formula  space group  case  functional  remark  electron effective mass m* [m_0]  experiment
AsNbO$_{4}$  Pna2$_{1}$  +0.8% uniaxial strain along [001]  GGA-PBEsol  doubtful  2.68  -
wurtzite gallium(III) phosphide  -  -1% biaxial strain in the (0001) plane  GGA-PBE  doubtful  0.33  GaP (F-43m): electron mass 0.25 m_e (n-type, cyclotron mass, B along [100], pulsed-field cyclotron resonance)
Ge$_{2}$SbScTe$_{5}$  P3m1  -1.5% biaxial strain in the (0001) plane  DFT-LDA  -  0.60  -
C-type lanthanum(III) oxide  -  -  GGA-PBEsol  -  0.64  -